Computed values

| crystal | system | functional | remark | result |
|---|---|---|---|---|
| Q³ α-cristobalite SiO2(101) surface (4.9 SiOH nm⁻²) | band of the O-H stretch of OH bonded to Si (2 modes per cell) at the reacting site before the step O-H* + HfCp(NMe2)3 → O-Hf(C5H5)(NMe2)2* + HNMe2, supercell cross-section 1.6 nm² | rev-vdW-DF2 | such values missed their lab check in r2SCAN+rVV10 | harmonic band position averaged over modes with intensities as weights 3623 cm-1 |
| c-Si | H interstitial (H_i), charge -1, C3v symmetry, local vibrational mode: the 2nd highest of 2, a bend or wag of H across its bond to Si, 2-fold degenerate | r²SCAN | may depend on the cell's size and k-points | harmonic vibrational frequency 752 cm-1; harmonic wavenumber with deuterium substituted for the hydrogen atom of the defect 546 cm-1 |
| monoclinic HfO2 | complex formed by a native O interstitial and Ti incorporated on the Hf sublattice (O_i–Ti_Hf), charge +2, C1 symmetry, local vibrational mode: the only one | HSE06 at r²SCAN's lattice | its lab check passed, but had no case like this; may lie within the host's longitudinal optical band | harmonic vibrational frequency 958 cm-1 |